First-principles data

1. ThAg2 (P6/mmm), (11-20) surface, 4.8 Å film: r2SCAN density of states N(E) averaged over approximately E_F ± 0.2 eV 1.062 states/eV per atom